Computed values

r2SCAN+U predicts that MgV3O(PO4)3 in P21/m, no. 11 has a density of states effective mass for electrons of 14 m0, an electron effective density of states (Nc) at 300 K of 1.4e+21 per cm³, an energy separation to the next conduction band of the same spin of 0.00 eV, an absolute energy difference between the majority- and minority-spin conduction band edges of 0.49 eV, an effective mass (holes) of 5.8 m0 and a valence-band density-of-states effective mass of 5.2 m0.
r2SCAN+U+rVV10 gives NaBaMnCl6 in C2, no. 5 a density of states effective mass for electrons of 6.2 m0, an electron effective density of states (Nc) at 300 K of 3.9e+20 per cm³, an energy separation to the next conduction band of the same spin of 4.86 eV, an absolute energy difference between the majority- and minority-spin conduction band edges of 2.65 eV, an effective mass (holes) of 8.8 m0 and a valence-band density-of-states effective mass of 8.9 m0.
r2SCAN gives Ce2Fe2O5S2 in I4/mmm, no. 139 a density of states effective mass for electrons of 4.2 m0, an electron effective density of states (Nc) at 300 K of 2.1e+20 per cm³, an energy separation to the next conduction band of the same spin of 0.07 eV, an effective mass (holes) of 0.92 m0, a valence-band density-of-states effective mass of 2.9 m0 and an effective DOS Nv (T = 300 K) of 1.2e+20 per cm³.
r2SCAN predicts that ordered ZnTe0.5S0.5 in Cm, no. 8 has a density of states effective mass for electrons of 0.16 m0, an electron effective density of states (Nc) at 300 K of 1.6e+18 per cm³, a ΔE to next CB of 0.59 eV, an effective mass (holes) of 0.42 m0, a valence-band density-of-states effective mass of 1.4 m0 and an effective DOS Nv (T = 300 K) of 4.1e+19 per cm³.